HSE06 run on ordered Hf₀.₅Zr₀.₅O₂ in Pc, monoclinic, (C(O) + W(Hf)) complex, chemically ordered alloy, most stable configuration at every charge state (remark: it may have changed its form; not checked against measurements) finished: change in formation energy at +2% biaxial strain in the (001) plane (charge 0) = -108 meV